{"compound": "alpha-Al2O3", "space_group": "R-3c", "system": "Cl on O's site next to Ge on Al's site, charge 0, atom: Cl with 3 Al at 2.13 to 2.24 Å, 1 Ge at 2.46 Å and 5 O at 2.70 to 2.74 Å, part of the defect", "method": "r2SCAN ΔSCF", "remark": "such values missed their lab check, which had only other elements", "Cl 2p core-level binding energy shift relative to substitutional Cl on the O site in charge state +1 [eV]": -1.03, "initial-state component of the Cl 2p XPS chemical shift, referenced to chlorine substituting for oxygen in the +1 charge state [eV]": -0.81, "Cl 2p XPS shift due to final-state effects (referenced to chlorine substituting for oxygen in the +1 charge state) [eV]": -0.22}
{"compound": "La-doped wurtzite Al₀.₇₅Sc₀.₂₅N with La on 8.33% of cation sites", "system": "film orientation (0001), biaxial strain +1%, one Al₃₂Sc₁₂La₄N₄₈ SQS, switching path: uniform, via layered hexagonal", "method": "HSE06 on r2SCAN+rVV10 geometries", "calculated band-gap energy (at the transition state) [eV]": 2.51}
{"compound": "elementary step Ru(cyclo[CCHCHCHCHCH])(ads) → Ru(ads) + cyclo[CCHCHCHCHCH](ads) on the Ru(0001) surface", "method": "harmonic transition-state theory on r2SCAN+rVV10//rev-vdW-DF2", "remark": "the same calculation in rev-vdW-DF2 missed its lab check on barriers", "log10 of the rate constant of the forward reaction in s⁻¹ at 200 °C": 8.5, "log10 of the rate constant of the forward reaction in s⁻¹ at 300 °C": 9.3, "log10 of the rate constant of the forward reaction in s⁻¹ at 400 °C": 9.8, "log10 of the reverse rate constant in s⁻¹ at 300 °C, per site at unit coverages": 9.7}
{"compound": "cubic diamond (C)", "system": "substitutional Li dopant, minimum-energy configuration at every charge state", "method": "HSE06", "ΔE_form at ε_vol = -1.5% (hydrostatic), q = -1, EF at VBM [meV]": 240, "ΔE_form at ε_vol = +1.5% (hydrostatic), q = -1, EF at VBM [meV]": -242, "formation energy shift for q = -1 at EF = EV under -2% in-plane biaxial strain on (001), energetically preferred orientation [meV]": 220, "formation energy shift for q = -1 at EF = EV under +2% in-plane biaxial strain on (001), energetically preferred orientation [meV]": -937, "strain-induced shift in formation energy for the lowest-energy defect orientation, uniaxial stress along [110], -1% strain, q = -1, EF = E_VBM [meV]": 28, "strain-induced shift in formation energy for the lowest-energy defect orientation, uniaxial stress along [110], +1% strain, q = -1, EF = E_VBM [meV]": -294}
{"compound": "amorphous 3:1:1 indium-gallium-zinc oxide", "system": "Ga atom (bonded to 5 O; 3.87 Å from the defect) at interstitial H (charge -1; as a hydroxyl; nearest metals In at 2.7 Å, In at 2.7 Å, In at 3.0 Å, In at 3.3 Å and In at 3.5 Å)", "method": "r2SCAN", "remark": "such values missed their lab check; a learned potential made the glass; it may ionize in a larger cell; metals trap two of the electrons, and in HSE06 such forms are almost never as stable as charge +1", "C_Q (e²qQ/h) of ⁷¹Ga [MHz]": 6.7, "η (EFG)": 0.27}
{"compound": "atomic H adsorbed on bare Cu(110)", "system": "coverage 0.93 per nm²", "method": "vdW-DF2", "remark": "the same calculation in r2SCAN+rVV10 missed its lab check", "E_ads (negative for stable adsorption) [eV]": -2.41, "adsorption energy with respect to 1/2 H₂(g) [eV]": 0.03}
{"compound": "amorphous 2:1:1 indium-gallium-zinc oxide", "system": "O atom (neighbours Ga at 1.84 Å (which has 4 O), In at 2.11 Å (4 O), In at 2.18 Å (5 O); 3.23 Å from the defect) at an O vacancy (charge +1; the missing O was bonded to 4 In; nearest metals In at 1.9 Å, In at 2.3 Å, In at 2.5 Å, In at 2.7 Å and In at 3.6 Å)", "method": "LAK on r2SCAN geometries", "remark": "a learned potential made the glass; this form is never the stable one in HSE06", "spin-up minus spin-down s-electron count in the atomic PAW sphere [electrons]": 0.006, "p component of the local spin magnetization in the PAW sphere [electrons]": 0.051}
{"compound": "fluorinated monoclinic HfO2(-111), with 18.3 F per nm²", "system": "C atom (bonded to H and 2 C; one of 3 alike) of intact adsorbed pyridine, coverage 0.76 per nm²", "method": "r2SCAN on r2SCAN+rVV10 geometries", "remark": "the surface is metastable, as it has a lower form; a bond of the surface opens", "Bader charge on C in the ground state [e]": 0.02, "Q_Bader of C (final state, incl. core-hole charge) [e]": -1.23, "increase in the adsorbate's Bader electron population with the core hole (an overestimate of the charge transfer)": 0.10, "initial-state ΔBE(C 1s) range across like atoms (max − min) [eV]": 0.34}
{"compound": "antipolar orthorhombic (Pbca) ZrO2 with Zn on 6.25% of the cation sites and compensating vacancies on 3.12% of the O sites", "system": "stress-free, one quasi-random Zr30Zn2O62 cell", "method": "r2SCAN", "remark": "not checked against measurements", "minimum pseudocubic lattice parameter [Å]": 5.051, "middle pseudocubic lattice parameter [Å]": 5.124, "longest pseudocubic lattice parameter [Å]": 5.230}
{"compound": "gas-phase reaction Al(C2H5)2(EtCp) → Al(C2H5)2(CH3) + cyclo[C(CH2)CHCHCHCH]", "method": "transition-state theory on PBE0-D3(BJ) with Lindemann falloff", "remark": "the same calculation in ωB97M-V missed its lab check on main-group rates; a bond opens before this saddle, over an unknown barrier", "log10 of the upper limit to the rate constant in s⁻¹ at 300 °C in 100 Pa of N₂": -4.5}
{"compound": "calcium fluoride CaF₂", "space_group": "Fm3̄m", "system": "O–H defect pair (O_F–Hᵢ), charge 0, atom: Ca with 7 F at 2.32 to 2.43 Å, 1 H at 2.33 Å and 1 O at 2.40 Å, 2.3 Å from the defect", "method": "r2SCAN ΔSCF", "remark": "such values missed their lab check, which had only other elements", "ΔEB(Ca 2p) relative to the perfect crystal [eV]": -0.22, "Ca 2p initial-state CLS vs. defect-free bulk [eV]": -0.08, "core-hole screening component of the calcium 2p XPS chemical shift vs. the defect-free crystal [eV]": -0.14}
{"compound": "Nb", "space_group": "Im3̄m", "system": "jump of one solute Ru atom into a neighboring Nb vacancy, migration path of 2.86 Å, initial-to-final site vector (0.5, 0.5, 0.5) in crystal coordinates", "method": "LAK + a wind-force scattering model", "remark": "the same calculation in r2SCAN missed its lab check; its sign is often wrong in transition metals", "K (= Z*w·ρ, j ∥ jump direction, negative along the electron flow) [uOhm cm]": 116}
{"compound": "Ni2Ge", "space_group": "P63/mmc", "system": "r2SCAN structure", "method": "HSE06", "remark": "the lattice has imaginary phonons at 295 K in one or more functionals", "mean Fermi velocity vF [×10⁵ m/s]": 7.13}
{"compound": "S–Pb pair (neutral atoms, isolated)", "system": "interaction energy as a fraction of the bare internuclear repulsion, lowest state identified", "method": "scalar-relativistic r2SCAN", "remark": "not checked against measurements; lacks spin-orbit coupling, which matters here", "Coulomb screening factor for atoms 1.6 Å apart": 0.000745, "Coulomb screening factor for atoms 1.8 Å apart": 1.78e-05, "Coulomb screening factor for atoms 2 Å apart": -0.000366, "Coulomb screening factor for atoms 2.2 Å apart": -0.000539}
{"compound": "Si₃H₈* → SiH₃SiH₂SiH₂* + H* step on the Ni-terminated δ-Ni₂Si(100) slab (axes b < a < c)", "method": "harmonic transition-state theory on r2SCAN+rVV10//rev-vdW-DF2", "remark": "the same calculation in rev-vdW-DF2 missed its lab check on barriers; the barrier may be too low, as DFT didn't follow the whole path; it probably has a faster way to split", "base-10 logarithm of the reactive sticking coefficient at 300 °C": 0.0}
{"compound": "a free-standing (101) film of 5 cation layers cut from non-polar orthorhombic (Pbcn) ZrO2", "system": "indexed on a 5.0 × 5.6 × 5.2 Å cell, bare", "method": "PBEsol on r2SCAN+rVV10 geometries", "remark": "not checked against measurements", "parent-crystal ΔE vs. bulk monoclinic (P21/c) [meV per cation]": 159.5}